First-principles data

| Crystal | Case | Functional | Remark | O 1s BE shift (initial state only) vs. mean O BE of the defect-free film [eV] | Initial-state O 1s core-level binding energy shift relative to the same atom in the defect-free structure [eV] |
|---|---|---|---|---|---|
| amorphous InGaZnO4 (cooled at 270 K/ps) | O atom (bonded to 1 In, 1 Ga and 1 Zn; 3.26 Å from the defect) at an O vacancy (charge 0; the missing O was bonded to 2 In and 1 Zn; nearest metals Zn at 1.7 Å, In at 1.9 Å, In at 2.4 Å, Zn at 2.9 Å and Zn at 3.1 Å) | DFT-r2SCAN | not checked against measurements; a learned potential made the glass; with the core hole its sign may differ | 0.22 | 0.06 |